crystal; space group; case; theory; remark; result
monoclinic PbCdSn2S4 (lead cadmium tin sulfide); C2/m; -2.25% biaxial strain in the (100) plane, other dimensions held; DFT (LDA); -; "total energy per atom referenced to zero strain 11.10 meV atom⁻¹; mean in-plane stress (negative in compression) -3.686 GPa"
monoclinic Ru-Cu-Al compound Ru2CuAl6; C2/m; +3% shear strain between [010] and [100]; PET-MAD-S 1.6 (machine-learned potential); -; "total energy per atom referenced to zero strain 4.713 meV atom⁻¹; shear stress τ 3.681 GPa"
trigonal ordered CuGa0.5Al0.5O2; P-3m1; +3.6% biaxial strain in the (10-10) plane; DFT-PBEsol; -; "total energy per atom referenced to zero strain 33.69 meV atom⁻¹; mean in-plane stress (negative in compression) 13.53 GPa"
zinc blende ZnTe; -; +1% biaxial strain in the (001) plane, other dimensions held; PET-OMat-S (machine-learned potential); -; "total energy per atom referenced to zero strain 1.567 meV atom⁻¹; mean in-plane stress (negative in compression) 0.827 GPa"
rhombohedral ordered PbHf0.5Ti0.5O3; R3m; +1% biaxial strain in the (11-20) plane; PET-OMat-S (machine-learned potential); -; "total energy per atom referenced to zero strain 1.642 meV atom⁻¹; mean in-plane stress (negative in compression) 1.894 GPa"
hexagonal ScTe (scandium telluride); P63/mmc; +3% uniaxial strain along [0001], other dimensions held; DFT (r2SCAN); -; "total energy per atom referenced to zero strain 6.724 meV atom⁻¹; applied uniaxial stress (σ > 0 for tension) 2.843 GPa"
hexagonal Mg2WB6 (magnesium tungsten boride); P6/mmm; -1% biaxial strain in the (0001) plane; PET-OMat-S (machine-learned potential); -; "total energy per atom referenced to zero strain 3.455 meV atom⁻¹; mean in-plane stress (negative in compression) -5.983 GPa"
Zr2TaNbSi4; P2/m; +2% biaxial strain in the (100) plane; PET-OMAD-S (machine-learned potential); -; "total energy per atom referenced to zero strain 4.109 meV atom⁻¹; mean in-plane stress (negative in compression) 1.883 GPa"
Zn5S2Te3; R3m; -0.75% uniaxial strain along [1-100]; PET-OMAD-S (machine-learned potential); -; "total energy per atom referenced to zero strain 0.289 meV atom⁻¹; applied uniaxial stress (σ > 0 for tension) -0.517 GPa"
gamma-GaSe; -; +3% biaxial strain in the (0001) plane; vdW-DF-cx; -; "total energy per atom referenced to zero strain 13.32 meV atom⁻¹; mean in-plane stress (negative in compression) 2.657 GPa"
tetragonal Fe2Co2N (iron cobalt nitride); P4/mmm; -2.4% biaxial strain in the (001) plane; DFT-PBE; doubtful; total energy per atom referenced to zero strain 16.71 meV atom⁻¹
trigonal ordered Mg0.25Zn0.75O; P3m1; -0.5% biaxial strain in the (0001) plane; rigid-ion Morse (force field); -; "total energy per atom referenced to zero strain 0.330 meV atom⁻¹; mean in-plane stress (negative in compression) -0.901 GPa"
rhombohedral Ti8C5 (titanium carbide); R-3m; -2.25% biaxial strain in the (0001) plane, other dimensions held; MACE-MPA-0 (machine-learned potential); -; "total energy per atom referenced to zero strain 19.28 meV atom⁻¹; mean in-plane stress (negative in compression) -11.65 GPa"
rhombohedral ordered Sn0.25Ge0.125Si0.625; R3m; +1% biaxial strain in the (100) plane; DFT-PBE; -; "total energy per atom referenced to zero strain 2.196 meV atom⁻¹; mean in-plane stress (negative in compression) 1.418 GPa"
monoclinic ordered Hf0.25Ti0.75O2; Cm; +2.4% biaxial strain in the (001) plane; DFT-PBEsol; doubtful; total energy per atom referenced to zero strain 12.40 meV atom⁻¹
high quartz (SiO2); -; +3% biaxial strain in the (0001) plane, other dimensions held; MACE-MPA-0+D3(BJ) (machine-learned potential); -; "total energy per atom referenced to zero strain 21.92 meV atom⁻¹; mean in-plane stress (negative in compression) 8.072 GPa"